Computed values

| Crystal | Symmetry | Theory | Remark | E_form [eV/atom] | observed |
|---|---|---|---|---|---|
| HgS | R3m | DFT-PBEsol | - | -0.2 | HgS (red (cinnabar), P3121): formation enthalpy -57.7 kJ/mol |
| NbW2Pt2Al4 | C222 | DFT-PBEsol | - | -0.2 | - |
| In2GaAs3 | P-4m2 | DFT (r2SCAN) | - | -0.4 | - |
| PtAu4Cu3 | Pmmm | DFT (r2SCAN) | - | 0.0 | - |
| Cs2MnF4 | I4/mmm | DFT (r2SCAN) | - | -3.0 | - |
| CoCuO4 | I41md | SCAN+rVV10 | doubtful: it includes the strain energy of another functional's geometry | -0.8 | - |
| Pt2CuAl4 | R-3m | DFT (r2SCAN) | - | -0.8 | - |
| Ti2CoAl5 | P4/mmm | DFT (r2SCAN) | doubtful | -0.5 | - |
| SrPbCu2As2 | P-3m1 | hybrid DFT (HSE06) | doubtful: it includes the strain energy of another functional's geometry | -0.5 | - |
| IrRu7 | Fm-3m | DFT-PBEsol | - | 0.1 | - |
| ordered La2Fe2Al0.5Ga0.5 | C2 | PET-OMat-S (machine-learned potential) | - | -0.1 | - |
| MnIr2Ga | Fm-3m | MACE-MPA-0 (machine-learned potential) | - | -0.4 | - |